Calculated properties

* Ru3NbTaW in P4mm, #99: vdW-DF-C09 density of states within about 0.2 eV of the Fermi energy 0.860 states/eV per atom
* GaNi2La in R-3m, #166: rSCAN density of states within about 0.2 eV of the Fermi energy 0.687 states/eV per atom, avg. Fermi velocity vF 4.041 10⁵ m/s
* CuPt3 in I4/mmm, #139: DFT (LDA) density of states within about 0.2 eV of the Fermi energy 1.267 states/eV per atom
* Ag5Si in P-62m: DFT (r2SCAN) density of states within about 0.2 eV of the Fermi energy 0.339 states/eV per atom, ħω_p (directional average) 6.867 eV, ab-plane unscreened plasma frequency 6.502 eV, c-axis unscreened plasma energy 7.546 eV, product of resistivity and electron mean free path, averaged over directions 10.15 10⁻¹⁶ Ω m², (ρλ)_ab 10.49 10⁻¹⁶ Ω m²
* CrReB2 in Amm2, #38: r2SCAN+rVV10 density of states within about 0.2 eV of the Fermi energy 0.564 states/eV per atom, avg. Fermi velocity vF 4.511 10⁵ m/s
* SnY2Se in R-3m, #166: optB88-vdW density of states within about 0.2 eV of the Fermi energy 0.367 states/eV per atom, avg. Fermi velocity vF 4.288 10⁵ m/s
* Ga3Co4Mn in R-3m, #166: optB86b-vdW density of states within about 0.2 eV of the Fermi energy 0.526 states/eV per atom, spin polarisation near the Fermi level 46.99 %, maximum site-projected spin moment 2.997 μB
* Ag2LaSrSb2 in P-3m1, #164: LDA (VWN) density of states within about 0.2 eV of the Fermi energy 0.396 states/eV per atom
* Cu3LaB in Pm-3m, #221: DFT (r2SCAN) density of states within about 0.2 eV of the Fermi energy 0.548 states/eV per atom
* SnAgPdHf in F-43m, #216: DFT (PBEsol) density of states within about 0.2 eV of the Fermi energy 0.361 states/eV per atom, avg. Fermi velocity vF 6.705 10⁵ m/s, elastic stiffness c11 137.9 GPa, elastic stiffness c12 141.8 GPa, elastic stiffness c44 62.76 GPa
* SnHfSe4 in P2/m, #10, in the HfTiSe4 lattice: DFT (r2SCAN) density of states within about 0.2 eV of the Fermi energy 0.136 states/eV per atom
* Ba2YO4 in I4/mmm, on the lattice of Ba2InO4: vdW-DF2 density of states within about 0.2 eV of the Fermi energy 1.412 states/eV per atom